Calculated properties

| compound | symmetry | system | functional | remark | result |
|---|---|---|---|---|---|
| Hf₄ZrS₄Se₆ | Cm | - | HSE06+D3(BJ) | doubtful | conduction-band effective mass 0.63 m₀ |
| Fr₂PdBr₆(111) surface | Fm3̄m | d_slab = 12.4 Å | r2SCAN | - | electron affinity χ 5.2 eV |
| Ti₄SnC₂Se | P6̄m2 | - | HSE06 | doubtful: it includes the strain energy of another functional's geometry | ΔEf -1.0 eV per atom |
| Be₃CdZn₃S₇ | R3m | neutral interstitial Li, 42-atom cell, chemical potentials of the pure elements | SevenNet-l3i5 (machine-learned potential) | - | ΔEf -1.3 eV |